Calculated properties

formula & space group & case & method & remark & result \\
\hline
Ba5Nb4O15 & P-3m1 & P substituting for O (site 3 of 3), 1 in 15 & LDA & doubtful & total spin magnetic moment of the cell 0.125 μB; max. atomic spin moment ms 0.084 μB \\
Ag2CaLi2As2 & R-3m & - & r2SCAN & - & electronic density of states near the Fermi level (within about 0.4 eV) 0.082 states/eV per atom \\
BaZnGa & Pnma & neutral Ga-on-Zn antisite, 24-atom cell, from the pure elements & r2SCAN & - & formation energy -0.59 eV \\
RbSnSe2S & P-1 & - & MACE-MPA-0 (machine-learned potential) & - & formation energy from the elements -0.69 eV per atom \\
Mg2SeTe(11-20) & P3m1 & film thickness 13.2 Å & PBEsol+D3(BJ) & - & valence band maximum below the vacuum level 5.82 eV \\
InRu3Sc2(100) & Cmmm & film thickness 4.4 Å & r2SCAN & - & mean nearest-neighbour distance 2.587 Å; vertical distance between the film's topmost and bottommost nuclei 3.003 Å; minimum distance between any two atoms 2.396 Å \\
Hg2CdZn2Se2Te3 & Cm & - & Stillinger-Weber (force field) & - & polycrystalline shear wave velocity 1.768 km/s; elastic Debye temperature θD 191.4 K \\
CsCl-type RuV & - & Ge_V, with 6.25% germanium & r2SCAN & doubtful: the cells may be in different spin or electronic states, so their differences needn't come from the stated change & electronic density of states near the Fermi level (within about 0.4 eV) 0.915 states/eV per atom \\